First-principles data

Task: estimate the optB88-vdW on rev-vdW-DF2 geometries result for an ordered monolayer of the silanetriol C2H8O3Si (O-H* + R-Si(OH)3 → O-Si(OH)2R* + H2O, R = ethyl) on 4H-SiC(0001) with one OH on every top-layer Si atom (remark: not checked against measurements; on the hexagonally stacked one of this polytype's two terraces; the silanes aren't cross-linked; a small difference, which magnifies errors).
Answer: ΔE per added molecule (3.49 → 4.07 molecules/nm², ΔE < 0 favorable) 0.3 eV and ΔE per added molecule (4.07 → 4.88 molecules/nm², ΔE < 0 favorable) 2.4 eV

Task: estimate the ωB97X-D3(BJ) result for the reaction of gaseous Cu(iPr-amd) with AlI₃ to give CuI and Al(iPr-amd)I2 (iPr-amd: N,N'-diisopropylacetamidinate).
Answer: newly formed Cu–I bond distance in product 1 2.37 Å, Mayer bond order of the new Cu-I bond in the first product 1.04, charge on Cu in the first product from Hirshfeld population analysis 0.36 e, d(Al–N) of the new bond in the second product 1.89 Å, MBO of the newly formed Al–N bond in product 2 1.54 and Al Hirshfeld charge (product 2) 0.36 e

Task: estimate the transition-state theory on HSE06//r2SCAN+rVV10 with r2SCAN+rVV10's prefactor result for one adsorbed H atom on the bare (110) surface of InP (remark: the same calculation in r2SCAN+rVV10 missed its lab check on barriers).
Answer: site-to-site jump frequency per path along the second-easiest direction at 25 °C 1e-12 s⁻¹, site-to-site jump frequency per path along the second-easiest direction at 100 °C 1.2e-07 s⁻¹, site-to-site jump frequency per path along the second-easiest direction at 250 °C 0.079 s⁻¹ and site-to-site jump frequency per path along the second-easiest direction at 400 °C 140 s⁻¹

Task: estimate the r2SCAN with half a core hole result for an O atom (neighbours Zn at 1.93 Å (which has 4 O), In at 2.04 Å (5 O), In at 2.20 Å (6 O)) in amorphous In-Ga-Zn-O (In:Ga:Zn = 2:1:2) (defect-free, quenched sample 6, 1 eV broadening, energy scale calibrated to ZnO's measured peak) (remark: not checked against measurements; a learned potential made the glass).
Answer: X-ray absorption cross-section σ at O K-edge peak 1 of 4 1.00 Mb, σ_peak (O K-edge, 2nd of 4 peaks) 0.67 Mb, absolute height of the 3rd of 4 oxygen K-edge absorption peaks 0.50 Mb and σ_peak (O K-edge, peak 4 of 4) 0.48 Mb